DFT results

[DFT-r2SCAN] monoclinic ZrO2, calcium–tantalum defect pair (Ca_Zr–Ta_Zr), q = -1 (remark: such values missed their lab check): ΔEB(O 1s) w.r.t. perfect bulk (initial-state approx., 1 atom, 0.7 Å from defect center) = 0.10 eV, ΔEB(O 1s) w.r.t. perfect bulk (initial-state approx., 1 atom, 2.3 Å from defect center) = 0.15 eV, ΔEB(O 1s) w.r.t. perfect bulk (initial-state approx., 1 atom, 2.4 Å from defect center) = 0.16 eV, ΔEB(O 1s) w.r.t. perfect bulk (initial-state approx., 1 atom, 2.6 Å from defect center) = -0.55 eV, initial-state O 1s core-level binding energy shift relative to pristine bulk for an atom 3.0 Å from the defect center (3rd highest value among 3 inequivalent site types at that distance) = -0.74 eV, initial-state O 1s core-level binding energy shift relative to the pristine crystal for an atom 3.0 Å from the defect center (2nd highest value among 3 inequivalent site types at that distance) = -0.43 eV